First-principles data

Task: estimate the r2SCAN result for trigonal AgCsCuRbTe₂ [P3m1, trigonal] (superlattice with 1/1 periodicity).
Answer: electron effective mass m* 0.12 m0

Task: estimate the MS-B86bl result for cubic IrNbSi [F-43m, cubic].
Answer: electron effective mass m* 0.22 m0

Q: What does PBEsol give for tetragonal SSeZn₂ [P-4m2, tetragonal] (superlattice with 4/4 periodicity)?
A: The electron effective mass m* is 0.13 m0.

Task: estimate the r2SCAN result for monoclinic lanthanum lutetium oxide [P2/c, monoclinic] (superlattice with 2/2 periodicity).
Answer: electron effective mass m* 1.64 m0